GeHfMg2O6 in R3, Bi at the Hf position, 1 in every 4 substituted | r2SCAN+D3(BJ)-ATM (remark: doubtful: it includes the strain energy of another functional's geometry) | energy of substitution: 8.51 eV
Al4Sr in I4/mmm, Zn at the Al position (4-fold site), 1 in every 20 substituted | WC (remark: doubtful: it includes the strain energy of another functional's geometry) | energy of substitution: -0.09 eV